First-principles data

Formula  System  Method  Remark  Mean As–host bond length with As in the top atomic layer [angstrom]  Mean As–host bond length d_avg at a site in the second atomic layer [angstrom]  Mean host–As bond length, layer 4 [angstrom]  d_avg of the As–host bonds with As in atomic layer 6 [angstrom]  Average As–host bond length in the top atomic layer with the site's Cl removed [angstrom]
Cl-covered Ge(110)  neutral As atom on Ge's site, 1.36 nm² cell  r2SCAN+rVV10  includes the strain of a crowded layer  2.52  2.47  2.52  2.51  2.44